{"formula": "La-123 (Ba₂LaCu₃O₇)", "xc": "BLYP", "remark": "doubtful: it includes the strain energy of another functional's geometry", "formation energy [eV/atom]": -2.02}
{"formula": "WMoN2", "sg": "P-3m1", "xc": "PBEsol", "density of electronic states g(E) within roughly 0.2 eV on either side of the Fermi level [states/eV per atom]": 0.431, "mean carrier speed at the Fermi energy [10⁵ m/s]": 7.474}
{"formula": "SnPtS4", "case": "sheet, +1% uniaxial strain along a shortest lattice vector", "xc": "PBEsol", "effective mass of electrons [m_0]": 0.51}
{"formula": "TaNb₇C₄N₄", "sg": "C2, monoclinic", "xc": "MACE-MPA-0 (machine-learned potential)", "cell volume per atom [Å^3/atom]": 11.3}